Calculated properties

According to r²SCAN, an O atom (bonded to 1 Ga and 2 Zn; 3.88 Å from the defect) at an O vacancy holding one H (charge -1; as H on metal; the missing O was bonded to 1 In and 3 Zn; nearest metals In at 1.4 Å, Zn at 2.2 Å, Zn at 2.4 Å, Zn at 3.0 Å and In at 3.2 Å) in a-InGaZnO4 (remark: such values missed their lab check; a learned potential made the glass; metals trap two of the electrons, and in HSE06 such forms are almost never as stable as charge +1; includes a lasting rearrangement of the glass) has a quadrupole coupling C_Q of ¹⁷O of 4.80 MHz and a field-gradient asymmetry η of 0.07.
At the r²SCAN level, an O atom (bonded to 4 In at 2.09 to 2.25 Å) in amorphous In-Ga oxide (In:Ga = 3:1) (defect-free, quenched sample 2) (remark: such values missed their lab check; a learned potential made the glass) shows a quadrupole coupling C_Q of ¹⁷O of -2.60 MHz and a field-gradient asymmetry η of 0.30.